Simulation summary

When ThYN₂ [P4/mmm] is calculated with DFT (r2SCAN), the bulk modulus is 178 GPa.